Ta4Co2N [Fd-3m]
functional: r2SCAN
stiffness coefficient c$_{11}$: 411 GPa
stiffness coefficient c$_{12}$: 186 GPa
stiffness coefficient c$_{44}$: 126 GPa

C6H4MoN6O8Zn2 [I-42m]
functional: r²SCAN+rVV10
stiffness coefficient c$_{11}$: 25.9 GPa
stiffness coefficient c$_{12}$: 22.1 GPa
stiffness coefficient c$_{13}$: 1.0 GPa
stiffness coefficient c$_{33}$: 2.7 GPa
stiffness coefficient c$_{44}$: 3.0 GPa
stiffness coefficient c$_{66}$: 12.5 GPa

Nb$_{5}$S$_{4}$ [I4/m]
functional: r2SCAN
stiffness coefficient c$_{16}$: 25.1 GPa

KH2C10O8S4 [P-1]
functional: r2SCAN
stiffness coefficient c$_{11}$: 20.5 GPa
stiffness coefficient c$_{12}$: 14.8 GPa
stiffness coefficient c$_{13}$: 13.5 GPa
stiffness coefficient c$_{22}$: 25.9 GPa
stiffness coefficient c$_{23}$: 15.5 GPa
stiffness coefficient c$_{33}$: 24.5 GPa